DFT results

W diffusion along the Σ7 (321)[-111] symmetric tilt grain boundary in fcc Rh / r²SCAN (remark: this method missed its lab check) / activation energy for diffusion along [-111] (including any defect formation energy) 2.11 eV / activation energy for diffusion along [1-45] (including any defect formation energy) 2.11 eV / minimum activation energy over directions, referenced to bulk diffusion -2.06 eV / difference between grain-boundary and bulk activation energies plus segregation energy (lowest-barrier direction) -2.09 eV
dimerized Si0.5Ge0.5(100) (2×1) with one Cl adsorbed on every dimer atom, one impact of a neutral 25 eV Ar atom, incident along the surface normal, aim point 0.1 Å from the topmost Si, trajectory 0.64 Å from Cl (1.9 Å above the top) and 0.10 Å from a top Si, T = 0 K, depth measured down from the topmost host atom (negative above) / r²SCAN molecular dynamics (remark: one trajectory, not a mean) / depth z of the projectile 1.2 fs into the simulation -5.56 Å / depth z of the projectile 7.1 fs into the simulation -4.91 Å / depth z of the projectile 13 fs into the simulation -4.26 Å / depth z of the projectile 19.3 fs into the simulation -3.62 Å / depth z of the projectile 25.6 fs into the simulation -3.13 Å / depth z of the projectile 29.6 fs into the simulation -2.95 Å
SiH4* dissociation to SiH3* + H* on N(CH3)2/Mo(110) with 2.7 N(CH3)2 species/nm², surface cell area 1.12 nm² / rev-vdW-DF2 (remark: not checked against measurements; an adsorbed state may be short-lived; it may split as it lands) / reaction energy with each species adsorbed separately -0.42 eV
Ti-alloyed polar Pca2₁ Hf0.5Zr0.5O2 with Ti on 12.5% of cation sites, (111) thin film under -2% biaxial strain, one quasirandom Hf14Zr14Ti4O64 supercell / r²SCAN+rVV10 / ρ 8.065 g/cm^3 / effective frequency of the polar phonons 310 cm^-1
reactant complex of the gas-phase protolysis ScCp2Cl + CH3OH → Sc(CH3O)CpCl + CpH, singlet state / ωB97X-D3(BJ) / S_rel (298 K, 1 bar, separated reactants as zero) -173.1 J/(mol K) / Hirshfeld partial charge summed over the first reactant's atoms -0.18 e
a-In–Ga–Zn–O with cation ratio In:Ga:Zn = 2:1:3, O atom (bonded to 3 In and 1 Zn; 3.56 Å from the defect) at an O vacancy holding one H (charge +1; as H on metal; the missing O was bonded to 2 In and 2 Zn; nearest metals Zn at 2.0 Å, In at 2.3 Å, In at 2.3 Å, Zn at 3.0 Å and Zn at 3.1 Å) / r²SCAN (remark: such values missed their lab check; a learned potential made the glass) / C_Q(¹⁷O) 3.53 MHz / EFG asymmetry parameter η 0.65
H–Si(100)(2×1) with one Si–H bond per dimer atom, O atom (in NO; bonded to N) of reacted NO (inserted into a surface Si-Si bond), adsorbed at a surface density of 0.85 × 10¹⁴ per cm² / r²SCAN on r²SCAN+rVV10 geometries (remark: other products may be lower) / ground-state Bader charge of O -0.51 e / ground-state μ_spin(O) 0.42 μB
one H atom captured in an O vacancy in a-InSiZnO_x (In:Si:Zn = 3:1:2), charge state -1, H bonded to two In atoms (1.78 and 2.36 Å), closest O 2.52 Å away from H / r²SCAN (remark: a learned potential made the glass; this method's wavenumbers just missed their lab check) / maximum harmonic vibrational wavenumber of H 1556 cm^-1 / Bader charge of the hydrogen atom -0.44 e
supported Ru4 cluster on SiO2(101) in the α-cristobalite phase (NH2 density 4.9 nm⁻²), minimum-energy configuration found, non-reacted with the surface / PBEsol (remark: the same calculation in r2SCAN+rVV10 missed its lab check; may include a change of the surface itself; an atom lies within the surface; includes the cost of raising sunken adatoms to the surface; rests on an intact structure that is metastable against reacting with the surface; the surface is metastable, as it has a lower form; the flat form isn't level) / energy cost of splitting off one atom as an isolated adatom 1.83 eV
alpha-beryllium oxide, H at an interstitial site (H_i), spin-polarized, total moment 1 μB at charge state 0 and 0 μB at charge state -1 / HSE06 (remark: one charge is never the lowest (negative U); such values missed their lab check) / Franck–Condon shift d_FC in charge state 0, from the geometry of charge state -1 2.42 eV / Huang-Rhys parameter for charge state 0, from the relaxed geometry of charge state -1 25 / effective phonon energy ħΩ in charge state 0, along the 0/-1 configuration coordinate 92 meV / Franck–Condon shift d_FC in charge state -1, from the geometry of charge state 0 2.51 eV / Huang-Rhys parameter for charge state -1, from the relaxed geometry of charge state 0 25 / effective phonon energy ħΩ in charge state -1, along the 0/-1 configuration coordinate 98 meV
gallium nitride (GaN), defect pair of Ga-site Zn and Ga-site Mn (ZnGa–MnGa), most favourable atomic arrangement for each defect charge / DD-r²SCAN (remark: not checked against measurements) / relaxation volume ΔV_rel of the +1 charge state, Fermi energy at the valence band edge 0.3 Å³ / relaxation volume of the defect with charge +1, electron chemical potential at the CBM 6.4 Å³ / ∂E^f/∂ε_biax, (001) plane, tensile ε > 0, q = +1, E_F = VBM -39 meV/% / strain derivative of the defect formation energy under uniaxial tension along [100], charge state +1, Fermi level at the VBM -13 meV/%
F diffusion along the symmetric tilt grain boundary of hcp Ru with boundary plane (11-22) and tilt axis [1-100] / r²SCAN (remark: this method missed its lab check) / E_seg relative to the most stable bulk Ru site (negative = bound) -0.98 eV